When the N_O defect in orthorhombic antiperovskite Ba3OSi is calculated with a hydrogen-like model (on r2SCAN+rVV10's band mass) (remark: a hydrogen-like estimate), the defect's deepest level, from the nearer band edge is 0.01 eV and the N's acceptor level above the valence-band top is 0.01 eV.

We ran r2SCAN, against HSE06's band edges on the Li_Be defect in B3 beryllium sulfide and found that its defect's deepest level, from the nearer band edge is 0.68 eV and its defect's acceptor level, above the valence-band top is 0.68 eV.

When the B_C defect in T2-Al2C2Mg is calculated with r2SCAN+rVV10, against HSE06's band edges, the defect's deepest level, from the nearer band edge is 0.66 eV, the defect's donor level, below the conduction-band bottom is 2.23 eV and the dopant acceptor level above the valence-band top is 0.66 eV.

When the Nb_Cu defect in Cu2GeHgS3Se (space group Cm, no. 8) is calculated with r2SCAN, against HSE06's band edges, the defect's deepest level, from the nearer band edge is 0.14 eV.

When the Si_P defect in AlCa3Na3P4 (space group P63mc, no. 186) is calculated with r2SCAN, against HSE06's band edges, the defect's deepest level, from the nearer band edge is 0.83 eV and the dopant acceptor level above the valence-band top is 0.83 eV.

We ran r2SCAN+rVV10, against HSE06's band edges on As on Se's site in Bi2OSe2 (space group P4/nmm) and found that its defect's deepest level, from the nearer band edge is 0.40 eV, its defect's donor level, below the conduction-band bottom is 0.70 eV and its As's acceptor level above the valence-band top is 0.40 eV.

We ran r2SCAN, against HSE06's band edges on the Ca_Y defect in YAM (YAM) and found that its defect's deepest level, from the nearer band edge is 1.34 eV, its defect's acceptor level, above the valence-band top is 1.34 eV, its defect's classical barrier to capture is 1.98 eV and its peak energy of the acceptor's emission is 3.31 eV.

We ran r2SCAN, against HSE06's band edges on the Si_P defect in beta-zinc diphosphide and found that its defect's deepest level, from the nearer band edge is 0.52 eV and its dopant acceptor level above the valence-band top is 0.93 eV.